Calculated properties

crystal & space group & case & theory & remark & result \\
\hline
MgLa2MnO6 & R-3 & Cu substituting for Mg, 1 in 4 & SOGGA & - & net spin magnetic moment per cell 13 Bohr magnetons; max. atomic spin moment m$_s$ 2.677 Bohr magnetons \\
cadmium diarsenide (CdAs$_2$) & I4$_1$22, tetragonal & Ru$_\text{Cd}$ defect, site fraction 1/8 & DFT (LDA) & - & net spin magnetic moment per cell 1.926 Bohr magnetons; max. atomic spin moment m$_s$ 1.181 Bohr magnetons \\
S2 Se2 Sn1 Ti1 & P3m1, trigonal & P$_\text{Se}$ defect (site 3 of 4), site fraction 1/16 & HSE06+D3(BJ) & doubtful & net spin magnetic moment per cell 1 Bohr magnetons; max. atomic spin moment m$_s$ 0.192 Bohr magnetons \\
hexagonal YGaO3 & P63cm & C substituting for Ga, 1 in 6 & hybrid DFT (HSE06) & doubtful & net spin magnetic moment per cell 0.500 Bohr magnetons; max. atomic spin moment m$_s$ 0.085 Bohr magnetons \\
Ca1 Ge2 O5 & P$\bar{1}$, triclinic & As$_\text{O}$ defect (site 1 of 5), site fraction 1/20 & WC & - & net spin magnetic moment per cell 1 Bohr magnetons; max. atomic spin moment m$_s$ 0.497 Bohr magnetons \\
K1 P1 Se5 Ti1 & P$\bar{1}$, triclinic & K$_\text{i}^{×}$ defect, 32-atom simulation cell & TASK & - & net spin magnetic moment per cell 1 Bohr magnetons; max. atomic spin moment m$_s$ 0.581 Bohr magnetons \\
Bi2S3O12 & C2/c & Zn substituting for Bi, 1 in 4 & rVV10+U & - & net spin magnetic moment per cell 0.991 Bohr magnetons; max. atomic spin moment m$_s$ 0.418 Bohr magnetons \\
Rb2K4SbBi & P-6m2 & Sr substituting for Rb (next to 3 Bi and 6 K), 25% Sr & AM05 & doubtful & net spin magnetic moment per cell 0.440 Bohr magnetons; max. atomic spin moment m$_s$ 0.071 Bohr magnetons \\
Fe1 Ni1 O4 Sn1 & Imma, orthorhombic & Ni$_\text{Sn}^{×}$ defect, 28-atom simulation cell & optPBE-vdW & doubtful: the run may have ended in a false, metastable or unconverged electronic or spin state & net spin magnetic moment per cell 12 Bohr magnetons \\
LaPO4 & P6222 & neutral P interstitial, 36-atom cell & DFT (PBEsol) & - & net spin magnetic moment per cell 1 Bohr magnetons; max. atomic spin moment m$_s$ 0.162 Bohr magnetons \\
copper(III) fluoride (CuF$_3$) & P6$_3$22, hexagonal & O$_\text{i}^{×}$ defect, 24-atom simulation cell & DFT (PBEsol) & doubtful: the cells may be in different spin or electronic states, so their differences needn't come from the stated change & net spin magnetic moment per cell 0.000 Bohr magnetons \\
strontium dialuminate (SrAl$_4$O$_7$) & C2/c, monoclinic & Na$_\text{Al}$ defect (site 1 of 2), site fraction 1/8 & PBEsol+SOC & - & net spin magnetic moment per cell 2 Bohr magnetons; max. atomic spin moment m$_s$ 0.556 Bohr magnetons; highest atom-resolved orbital moment m$_L$ in absolute value 0.006 Bohr magnetons \\
CaPb2Br6 & - & neutral Br vacancy (next to 1 Ca and 2 Pb) in a sheet, 27-atom cell & WC & - & net spin magnetic moment per cell 1 Bohr magnetons; max. atomic spin moment m$_s$ 0.369 Bohr magnetons \\
β′-molybdenum(VI) oxide & - & Lu$_\text{Mo}$ defect (site 1 of 2), site fraction 1/8 & vdW-DF2 & - & net spin magnetic moment per cell 3 Bohr magnetons; max. atomic spin moment m$_s$ 0.768 Bohr magnetons \\
Ca3ZnO4 & Cmmm & neutral Zn vacancy, 32-atom cell & DFT (r2SCAN) & doubtful: the moment doesn't fit the electron count, so bands are partly filled on this k-mesh & net spin magnetic moment per cell 1.873 Bohr magnetons; max. atomic spin moment m$_s$ 0.288 Bohr magnetons \\
In6 O12 Re1 & R$\bar{3}$, rhombohedral & V$_\text{O}^{×}$ defect (3-fold site), 38-atom simulation cell & EV93 & - & net spin magnetic moment per cell 3.978 Bohr magnetons; max. atomic spin moment m$_s$ 2.404 Bohr magnetons \\